Computed values

[PBEsol on r2SCAN+rVV10 geometries] isolated slab with 8 metal-atom layers built from bulk ferroelectric Pca21 Hf0.5Zr0.5O2 in the (101) orientation, polarization along the c axis, alternating Hf/Zr layers, NH2⁻ added to the positive side and H⁺ to the negative side, 1 of each per 37 Å² surface cell (remark: not checked against measurements; the bare film is only metastable): reaction energy relative to the bare film per pair of charges added to the surfaces, with uptake of NH3 (negative if favorable) = -2.333 eV